First-principles data

When tetragonal Mg₄Zn₅ (I4/mmm, #139) is calculated with DFT (r2SCAN), the nearest neighbours (Zn–Zn) is 2.72 Å and the nearest neighbours (Mg–Zn) is 2.73 Å.

When cubic K₂NaAgF₆ (Fm3̄m, #225) is calculated with DFT (r2SCAN), the nearest neighbours (Ag–F) is 2.06 Å, the nearest neighbours (Na–F) is 2.19 Å and the nearest neighbours (K–F) is 3.00 Å.

When orthorhombic LaAgTe₂ (Amm2, #38) is calculated with r2SCAN+rVV10, the nearest neighbours (Ag–Te) is 2.71 Å and the nearest neighbours (La–Te) is 3.20 Å.

We ran DFT (r2SCAN) on orthorhombic Y₃Cu₃Zn₈ (Immm, #71) and found that its nearest neighbours (Cu–Zn) is 2.44 Å, its nearest neighbours (Zn–Zn) is 2.50 Å and its nearest neighbours (Y–Zn) is 2.97 Å.

We ran DFT (r2SCAN) on trigonal Sr₃Pd₂Zn₂P₄ (P3̄m1, #164) and found that its nearest neighbours (Pd–P) is 2.38 Å, its nearest neighbours (Zn–P) is 2.47 Å, its nearest neighbours (Sr–P) is 3.08 Å and its nearest neighbours (Sr–Pd) is 3.26 Å.

We ran r2SCAN+rVV10 on CeIBr3 (C2/m) and found that its nearest neighbours (Ce–Br) is 2.84 Å and its nearest neighbours (Ce–I) is 2.90 Å.

When tetragonal NaCuIn₂S₄ (I4̄, #82) is calculated with DFT (r2SCAN), the nearest neighbours (Cu–S) is 2.34 Å, the nearest neighbours (In–S) is 2.48 Å and the nearest neighbours (Na–S) is 2.66 Å.

When monoclinic Sc₈Sn₂Te (C2/m, #12) is calculated with DFT (r2SCAN), the nearest neighbours (Sc–Te) is 2.88 Å and the nearest neighbours (Sc–Sn) is 2.96 Å.

We ran DFT (r2SCAN) on monoclinic MgGaAl₃ (P2₁/m, #11) and found that its nearest neighbours (Ga–Al) is 2.59 Å and its nearest neighbours (Mg–Ga) is 2.84 Å.

We ran r2SCAN+U on orthorhombic MgV₂O₄ (Pbcm, #57) and found that its nearest neighbours (V–O) is 1.95 Å and its nearest neighbours (Mg–O) is 2.05 Å.

We ran r2SCAN+rVV10 on monoclinic NaBaNbSe₄ (P2₁/m, #11) and found that its nearest neighbours (Nb–Se) is 2.37 Å, its nearest neighbours (Na–Se) is 3.09 Å and its nearest neighbours (Ba–Se) is 3.23 Å.

We ran DFT (r2SCAN) on trigonal Y₃Mg₂Al (P3̄m1, #164) and found that its nearest neighbours (Y–Mg) is 3.20 Å and its nearest neighbours (Y–Al) is 3.21 Å.

When monoclinic Cu₂CoF₆ (C2/m, #12) is calculated with r2SCAN+U, the nearest neighbours (Cu–F) is 1.88 Å and the nearest neighbours (Co–F) is 1.98 Å.

We ran DFT (r2SCAN) on trigonal LiLuCu₂As₂ (P3̄m1, #164) and found that its nearest neighbours (Cu–As) is 2.41 Å, its nearest neighbours (Li–Cu) is 2.61 Å and its nearest neighbours (Lu–As) is 2.89 Å.

We ran DFT (r2SCAN) on orthorhombic Co₂SbP (Pmmn, #59) and found that its nearest neighbours (Co–P) is 2.21 Å and its nearest neighbours (Co–Sb) is 2.58 Å.

We ran DFT (r2SCAN) on orthorhombic Ta₃RuN (Cmcm, #63) and found that its nearest neighbours (Ta–N) is 2.16 Å and its nearest neighbours (Ta–Ru) is 2.67 Å.